Simulation summary

Q: What does DFT (PBEsol) give for the (10-10) surface plane of trigonal CuPt2SrSi2 (P-3m1, #164) (3.6 Å film)?
A: The DOS near E_F (about ±0.2 eV) is 0.575 states/eV per atom.

Q: What does DFT-LDA give for monoclinic InAg5Au4 (C2/m, #12) (remark: doubtful)?
A: The DOS near E_F (about ±0.2 eV) is 0.257 states/eV per atom.

Task: estimate the DFT (PBEsol) result for tetragonal TcCs2Br4I2 (I4/mmm, #139).
Answer: DOS near E_F (about ±0.2 eV) 1.325 states/eV per atom

Q: What does vdW-DF3-opt1 give for a (110) surface slab of Mn2NbTa3 (about 9 Å thick ({110} on the underlying cubic axes))?
A: The DOS near E_F (about ±0.2 eV) is 1.079 states/eV per atom.

Q: What does mBEEF give for a (001) surface slab of Ga6Ir4Y (about 9 Å thick (on the ordered crystal's own axes))?
A: The DOS near E_F (about ±0.2 eV) is 0.517 states/eV per atom.

Task: estimate the TM result for a (10-11) surface slab of Zr2Mg (about 14 Å thick, with In for the outermost Mg).
Answer: DOS near E_F (about ±0.2 eV) 1.066 states/eV per atom

Task: estimate the vdW-DF2 result for a (010) surface slab of Ga3NiMg2 (about 8 Å thick (on the ordered crystal's own axes), with Li for the outermost Mg) (remark: doubtful).
Answer: DOS near E_F (about ±0.2 eV) 0.415 states/eV per atom

Q: What does HSE06 hybrid DFT give for the (1 0 0) surface plane of monoclinic Sn2NiCu2Au (C2/m, #12) (13.0 Å film)?
A: The DOS near E_F (about ±0.2 eV) is 0.328 states/eV per atom.

Task: estimate the HSE06 hybrid DFT result for the (1 1 0) surface plane of tetragonal Mo4W2Ta (I4mm, #107) (4.5 Å film).
Answer: DOS near E_F (about ±0.2 eV) 0.891 states/eV per atom

Q: What does DFT (PBEsol) give for Rh8Pt (I4/mmm)?
A: The DOS near E_F (about ±0.2 eV) is 1.360 states/eV per atom, the G_H is 167.3 GPa, the polycrystalline Young's modulus (Hill) is 422.3 GPa, the second-order elastic constant C11 is 539.5 GPa, the second-order elastic constant C12 is 136.4 GPa and the second-order elastic constant C13 is 211.8 GPa.

Task: estimate the HSE06 hybrid DFT result for the (10-10) surface plane of rhombohedral Mo3V3Si2 (R32, #155) (5.8 Å film).
Answer: DOS near E_F (about ±0.2 eV) 0.537 states/eV per atom

Task: estimate the HSE06 hybrid DFT result for the (1 1 0) surface plane of cubic CrMoNbTa (F-43m, #216) (6.6 Å film).
Answer: DOS near E_F (about ±0.2 eV) 0.626 states/eV per atom, spin polarisation of the electronic states near the Fermi level -11.46 % and maximum local spin moment 3.771 μ_B